Simulation summary

compound  symmetry  theory  result
OsI2F2  Cmmm  r²SCAN+rVV10  ⟨q_Bader⟩(Os) 1.25 e; ⟨q_Bader⟩(I) 0.02 e; ⟨q_Bader⟩(F) -0.65 e
RbTl2Rh3F12  R-3m  HSE06  theoretical lowest direct bandgap 3.24 eV; theoretical band gap including spin-orbit coupling 3.13 eV; theoretical minimum direct band gap with spin-orbit coupling 3.13 eV